First-principles data

An O atom (bonded to 2 In and 2 Zn; 3.66 Å from the defect) at interstitial H (charge +1; as a hydroxyl; nearest metals Zn at 2.4 Å, Zn at 2.5 Å, Zn at 2.6 Å, In at 2.7 Å and Zn at 2.9 Å) in amorphous InGaZnO4 was studied in DFT-r2SCAN (remark: such values missed their lab check; a learned potential made the glass; includes a lasting rearrangement of the glass; the sign means little, as η is near 1), where its nuclear quadrupole coupling constant C_Q of ¹⁷O equals -3.22 MHz and its electric-field-gradient (EFG) asymmetry η equals 0.91.